First-principles data

Rh4SiSb3 in Pm was studied in DFT (r2SCAN), where its interband ε2 (3 eV) equals 15 and its interband ε2 (5 eV) equals 12.

Within DFT (r2SCAN), EuRuOsP2 in I-4m2 is found to have a magnetisation of 0.91 T and a spin polarisation at Fermi level of 35 %.